First-principles data

With GGA-PBE, we obtain for a (10-10) slab of CV<sub>2</sub> in P-3m1 (12.4 Å film) a theoretical electronic band gap of 0.0 eV. Measurements on bulk VC0.5 (alloy, orthorhombic, Pbcn) find a band gap of 0 eV (a metal, no gap). Calculations on cubic SbNa<sub>3</sub> with r²SCAN+D3(BJ) yield a theoretical electronic band gap of 1.2 eV. As measured, SbNa3 (hexagonal, Na3As type, P63/mmc) has a band gap of 1.1 eV (n-type). Calculations on Al<sub>4</sub>Sc<sub>2</sub>GaInO<sub>12</sub> in P-1 with r²SCAN yield a theoretical electronic band gap of 3.1 eV. With GGA-PBEsol, we obtain for a (001)-cut slab of ZrSi<sub>2</sub> (about 9 Å thick, with Hf for the outermost Zr) a theoretical electronic band gap of 0.0 eV.